* Co3Ga in P63/mmc: r²SCAN Bader partial charge averaged over Co sites -0.04 e, Bader partial charge averaged over Ga sites 0.13 e
* Sc5RhGa4 in P4/mmm: r²SCAN Bader partial charge averaged over Sc sites 1.43 e, Bader partial charge averaged over Rh sites -1.77 e, Bader partial charge averaged over Ga sites -1.34 e
* Y5Au4Al in P4/mmm: r²SCAN Bader partial charge averaged over Y sites 1.67 e, Bader partial charge averaged over Au sites -1.75 e, Bader partial charge averaged over Al sites -1.34 e
* Pd6AuZn in C2/m: r²SCAN Bader partial charge averaged over Pd sites -0.07 e, Bader partial charge averaged over Au sites -0.17 e, Bader partial charge averaged over Zn sites 0.58 e